Simulation summary

Within r2SCAN meta-GGA, In3AlN4 (space group Cm) is found to have a mean Bader effective charge QB of In of 1.55 e, a mean Bader effective charge QB of Al of 2.46 e and a mean Bader effective charge QB of N of -1.77 e.

tetragonal BiAl2Te4 (space group P4/nnc) was studied in r2SCAN with spin–orbit coupling, where its SOC-induced valence-band spin splitting equals 0.00 meV, its spin-splitting coefficient αVB equals 0.00 eV Å, its energy separation of the spin-split conduction bands equals 0.00 meV and its conduction band spin splitting parameter αc equals 0.00 eV Å.

Within r2SCAN meta-GGA, monoclinic Ba2GeSi (space group P2_1/m) is found to have a reflectance (λ = 450 nm) of 42 %, a reflectance (λ = 550 nm) of 38 %, a reflectance (λ = 633 nm) of 39 % and a reflectance (λ = 650 nm) of 40 %.

tetragonal Zr2Ti5Co2Pd (space group P4/mbm) was studied in r2SCAN meta-GGA, where its imaginary dielectric function ε2 (interband only) at 0.5 eV equals 92, its imaginary dielectric function ε2 (interband only) at 0.75 eV equals 59, its imaginary dielectric function ε2 (interband only) at 1 eV equals 41, its imaginary dielectric function ε2 (interband only) at 1.25 eV equals 32, its imaginary dielectric function ε2 (interband only) at 1.5 eV equals 28 and its imaginary dielectric function ε2 (interband only) at 2 eV equals 24.

monoclinic Ca2PdAs (space group P2_1/m) was studied in r2SCAN meta-GGA, where its electric field gradient (EFG) Vzz at arsenic nuclei equals -5.41 ×10²¹ V/m², its ηQ(As) equals 0.10, its unsigned quadrupole coupling constant (QCC) of As equals 40.7 MHz and its highest NQR transition frequency for As equals 20.4 MHz.

Within r2SCAN meta-GGA, cubic PrTl (space group Pm-3m) is found to have a color coordinate L* of 83, an a* of -2, a b* coordinate in CIELAB colour space of 2 and a chroma C* of 3.

Within r2SCAN meta-GGA, BaZnGa2Si (space group Imm2) is found to have a stiffness matrix element C44 of 51.2 GPa, a stiffness matrix element C55 of 55.1 GPa and a stiffness matrix element C66 of 43.8 GPa.

monoclinic UFeH6 (space group C2/m) was studied in r2SCAN shifted to the HSE06 gap, where its theoretical onset–gap separation (E_onset − E_gap) equals 0.08 eV, its E_onset (direct absorption, α = 10/μm) equals 2.99 eV, its 589 nm absorption coefficient due to k-conserving transitions equals 0.00 per μm and its theoretical maximum power conversion efficiency of a 0.5 μm thick solar cell from direct absorption equals 12.8 %.